{"compound": "amorphous HfO2 with 6.7 OH/nm²", "system": "bis(tert-butylimido)bis(dimethylamido)molybdenum adsorbed, 2.39 nm² supercell", "method": "transition-state theory on HSE06-D3(BJ)//r2SCAN+rVV10", "remark": "not checked against measurements; one patch of a glass that a learned potential made", "Arrhenius activation energy for molecular desorption (250 °C) [eV]": 1.68, "log10 of the molecular desorption rate constant in s⁻¹ at 150 °C": 3.5, "log10 of the molecular desorption rate constant in s⁻¹ at 250 °C": 7.3, "log10 of the molecular desorption rate constant in s⁻¹ at 350 °C": 9.9, "log10 of the molecular desorption rate constant in s⁻¹ at 450 °C": 11.8}